Formula	Symmetry	Functional	Vibrational free energy F_vib at T = 50 K [meV/atom]	Vibrational free energy F_vib at T = 100 K [meV/atom]	Vibrational free energy F_vib at T = 200 K [meV/atom]	Vibrational free energy F_vib at T = 298 K [meV/atom]	Vibrational free energy F_vib at T = 600 K [meV/atom]	Vibrational free energy F_vib at T = 1000 K [meV/atom]
MgGaAlO₄	#91	r²SCAN	82	82	78	67	3	-136
beta-V2N	P-31m	r²SCAN	71	70	64	50	-26	-182
LaNiIO₆	#149	r²SCAN	67	66	56	39	-47	-218
Na₂HfCl₆	#148	r2SCAN+rVV10	30	25	4	-29	-170	-416